Simulation summary

Li5MgZnAs3 (P3m1, #156) / DD-RSH-CAM with spin-orbit coupling / calculated energy band gap: 1.73 eV
PtGeTe (Pca2_1, #29) / r2SCAN+rVV10 / modulus of elasticity in shear: 74 GPa / Young's modulus: 186 GPa
α-B2O3 (P3_121, #152) / DFT (r2SCAN) / bulk modulus B0: 51 GPa; vs measured: B2O3 (amorphous, glass): bulk modulus 14.2 GPa (ultrasonic)
ordered Ba0.25Sr1.75GaNbO6 (P-4, #81) / PBE0 / atomic volume: 12.3 A^3/atom